KCa2Ni2Ru4P6 (space group I4/mmm) | DFT (r2SCAN) | bulk modulus: 84 GPa
Y2ThGe2Te (space group Pmmn) | DFT (r2SCAN) | net magnetic moment: 0.00 μB per atom
Ba6Mg19Al4 (space group F-43m) | DFT (r2SCAN) | net magnetic moment: 0.00 μB per atom
Li4Co2Al5 (space group Cmcm) | DFT (r2SCAN) | density: 3.14 g/cm³ | energy above competing phases: 65 meV/atom | cohesive energy: 3.32 eV/atom | states at Fermi level: 0.42 per eV per atom
Cs5Ge3 (space group P1), (001) surface | DFT (r2SCAN) | surface energy: 0.09 J/m²
TiAuGa2(111) surface (space group P4/mmm) | DFT (r2SCAN) | surface energy: 1.26 J/m²
GaF (space group P4/nmm) | DFT (r2SCAN) | volume: 16.1 Å³ per atom
Ag2In8As7Te3 (space group P1) | DFT (r2SCAN) | net magnetic moment: 0.00 μB per atom
NdCoSi (space group P213) | r2SCAN+rVV10 | volume: 18.8 Å³ per atom
Cu3PS4 (space group P-43m) | DFT (r2SCAN) | calculated band gap: 0.00 eV
La6VO12 (space group R-3) | DFT (r2SCAN) | calculated band gap: 0.00 eV
WMoO6 (space group Pmn21) | r2SCAN+U | density: 5.82 g/cm³ | energy above competing phases: 3 meV/atom